When an O atom (bonded to 2 Ga and 1 Zn; 3.76 Å from the defect) at interstitial H (charge +1; as a hydroxyl; nearest metals Ga at 2.4 Å, Ga at 2.5 Å, Zn at 2.8 Å, Zn at 2.8 Å and Ga at 3.0 Å) in amorphous gallium zinc oxide with an atomic Ga:Zn ratio of 1:1 is calculated with HSE06 on r²SCAN geometries (remark: such values missed their lab check; a learned potential made the glass), the C_Q(¹⁷O) is 6.36 MHz.
When a Zn atom (bonded to 5 O; to 4 O without the defect; 3.67 Å from the defect) at interstitial H (charge -1; as H on metal; nearest metals Zn at 1.6 Å, Ga at 2.2 Å, Ga at 2.6 Å, Ga at 3.0 Å and Zn at 3.1 Å) in In-Ga-Zn oxide (amorphous, 1:1:4 metal atomic ratio) is calculated with DFT-r2SCAN (remark: not checked against measurements; a learned potential made the glass; usually not the lowest form at this charge; includes a lasting rearrangement of the glass; without the cell's charged background, about 0.2 eV higher per unit of positive charge; with the core hole its sign may differ), the initial-state Zn 1s core-level shift (CLS) from the mean Zn binding energy in the defect-free film is 0.11 eV and the initial-state chemical shift of the Zn 1s XPS binding energy from the same atom's defect-free value is -0.12 eV.
When Ag single adatom on one-layer WSe₂, 1.5% biaxial stretch is calculated with HSE06+D3(BJ)//r²SCAN+rVV10 (remark: the same calculation in r2SCAN+rVV10 missed its lab check on metal adatoms), the adsorption energy referenced to the isolated gas-phase atom (negative if bound) is -0.755 eV.
We ran rev-vdW-DF2 on NO adsorbate on Rh(111) predosed with 1.3 hfac per square nanometre (1.57 nm² cell, hfac: hexafluoroacetylacetonate) and found that its closest N(ads)–Rh(surf) contact is 2.02 Å and its N-O bond length of the adsorbed species is 1.21 Å.
We ran rev-vdW-DF2 with spin-orbit coupling on an antiparallel heterostructure with CdI₂-type ZnCl₂ as the upper layer and HfS₂ as the lower layer, AbC AcB stacked (bottom-up stacking notation, uppercase anions, strained into a commensurate 1×1 cell) (remark: not checked against measurements) and found that its valence band maximum at the Γ point with respect to the top-surface vacuum level is -6.305 eV, its VBM weight on layer 1 from the bottom is 100 %, its VBM weight on layer 2 from the bottom is 0.00 %, its E_CBM(M) − E_vac (top side) is -5.289 eV, its CBM weight on layer 1 from the bottom is 100 % and its CBM weight on layer 2 from the bottom is 0.00 %.
When a Zn atom (bonded to 4 O at 1.96 to 2.02 Å) in amorphous indium zinc oxide with an atomic In:Zn ratio of 1:5 (undefected host, quenched structure no. 6) is calculated with HSE06 on r²SCAN geometries (remark: such values missed their lab check; a learned potential made the glass), the ⁶⁷Zn quadrupolar coupling constant C_Q is -13.0 MHz.
We ran r²SCAN+rVV10//rev-vdW-DF2 on atomic Pt adsorbed on Si-terminated PtSi(011) (axes b < a < c) precovered with 5.1 Cl per nm² (1.58 nm² cell) (remark: the same calculation in rev-vdW-DF2 missed its lab check on clean surfaces; the surface itself rearranges) and found that its formation energy against Pt(s) is 1.02 eV and its shift in adsorption energy vs. the clean surface (positive if weaker) is 0.51 eV.
We ran DFT-r2SCAN on an O atom (bonded to 1 In and 3 Zn; 2.50 Å from the defect) at an O vacancy holding one H (charge -1; as H on metal; the missing O was bonded to 3 In; nearest metals In at 1.7 Å, In at 1.7 Å, In at 2.2 Å, Zn at 3.1 Å and Zn at 3.3 Å) in reduced-density amorphous InGaZnO₄ (ρ = 4.75 g cm⁻³) (remark: not checked against measurements; a learned potential made the glass; it may ionize in a larger cell; metals trap two of the electrons, and in HSE06 such forms are almost never as stable as charge +1; without the cell's charged background, about 0.2 eV higher per unit of positive charge; with the core hole its sign may differ) and found that its initial-state O 1s core-level shift (CLS) from the mean O binding energy in the defect-free film is 0.08 eV and its initial-state chemical shift of the O 1s XPS binding energy from the same atom's defect-free value is -0.32 eV.
We ran DFT-HSE06 on a complex of a Ca-for-Al substitution and a Zn-for-Al substitution in alpha-Al₂O₃ (R3̄c) (lowest-energy configuration for each charge state) (remark: the pair may not be bound; the supercell may bias an open shell's anisotropy; its two charges lie on unlike sites or axes; not checked against measurements) and found that its (-1/-2) charge transition level above the VBM at -1.5% hydrostatic volume change is 1.991 eV, its (-1/-2) charge transition level above the VBM at +1.5% hydrostatic volume change is 1.871 eV, its ε(-1/-2) − E_VBM at -2% biaxial (001) strain is 1.971 eV, its ε(-1/-2) − E_VBM at +2% biaxial (001) strain is 1.670 eV, its ε(-1/-2) − E_VBM for the lowest-energy orientation under [100] uniaxial stress at -1% strain is 1.954 eV and its ε(-1/-2) − E_VBM for the lowest-energy orientation under [100] uniaxial stress at +1% strain is 1.919 eV.
When the reaction HfCpCl* → Hf(Cp)* + Cl* on Si-terminated HfSi(210) (axes b < c < a) is calculated with harmonic transition-state theory on rev-vdW-DF2 (remark: this method missed its lab check on barriers), the log10 of the rate constant of the forward reaction in s⁻¹ at 200 °C is 0.0, the log10 of the rate constant of the forward reaction in s⁻¹ at 300 °C is 2.3 and the log10 of the rate constant of the forward reaction in s⁻¹ at 400 °C is 4.0.
We ran rev-vdW-DF2 on the elementary step N₂H₄* + F* ⟶ NH₂NH* + HF* on F-precovered Mo(321) at 10.8 F per nm² (supercell area of 1.11 nm²) (remark: this method missed its lab check on clean surfaces' barriers; it binds differently on the clean surface) and found that its transition-state energy relative to that on the clean surface, both referenced to the gas phase is 1.32 eV.
When an O atom (bonded to 2 In and 1 Ga; 3.83 Å from the defect) at an O vacancy holding one H (charge -1; as H on metal; the missing O was bonded to 2 In and 1 Ga; nearest metals In at 1.9 Å, In at 1.9 Å, Ga at 1.9 Å, In at 3.3 Å and Ga at 3.5 Å) in amorphous indium gallium oxide with an atomic In:Ga ratio of 1:2 is calculated with DFT-r2SCAN (remark: not checked against measurements; a learned potential made the glass; metals trap two of the electrons, and in HSE06 such forms are almost never as stable as charge +1; without the cell's charged background, about 0.2 eV higher per unit of positive charge; with the core hole its sign may differ), the initial-state O 1s core-level shift (CLS) from the mean O binding energy in the defect-free film is 0.37 eV and the initial-state chemical shift of the O 1s XPS binding energy from the same atom's defect-free value is 0.10 eV.